low-density a-InGaZnO4 (ρ = 5.53 g/cm³), In atom (bonded to 5 O; to 6 O without the defect; 2.67 Å from the defect) at an O vacancy (charge +2; the missing O was bonded to 2 In, 1 Ga and 1 Zn; nearest metals Ga at 2.0 Å, Zn at 2.0 Å, In at 2.2 Å, In at 2.7 Å and In at 2.8 Å) by LAK on r2SCAN geometries (remark: such values missed their lab check, which had only other elements; a learned potential made the glass) -> indium-115 quadrupolar coupling C_Q 141 MHz